Computed values

DFT (LDA) predicts that NaLi$_{3}$H$_{4}$Se$_{4}$ (space group P2) (remark: doubtful: it includes the strain energy of another functional's geometry) has a LiHSe–NaHSe mixing energy (Ama2 endmembers as reference) of 8.536 meV per atom.